At the r2SCAN+SOC level, orthorhombic BaCaSiBi (#47) shows an E_form of -0.4 eV per atom.